The band of the O-H stretch of OH bonded to Hf and Si (one mode per cell) at the reacting site after the step O-H* + Hf(OiPr)4 → O-Hf(OiPr)3* + iPrOH on alpha-cristobalite SiO2 (101) surface carrying 4.9 × 10¹⁴ single silanols/cm² (1.6 nm² supercell) was studied in rev-vdW-DF2 (remark: not checked against measurements; the product may have lower forms), where its infrared intensity I_⊥ (per cell, field perpendicular to the surface plane) equals 7.5 km/mol.
The band of the rock of NH2 bonded to Si (one mode per cell) at the reacting site before the step N-HfCl2(NH2)* + NH3 → N-HfCl(NH2)2* + HCl (earlier: HfCl4 binds at N-H and loses Cl as HCl, then NH3 replaces the grafted group's Cl with NH2, releasing HCl) on (0001) surface of β-Si3N4 bearing 6.0 NH2 and 6.0 NH per square nanometer (1.5 nm² supercell) was studied in r2SCAN+rVV10 (remark: not checked against measurements; less sure, as it couples to atoms that were held), where its infrared intensity I_⊥ (per cell, field perpendicular to the surface plane) equals 0.1 km/mol.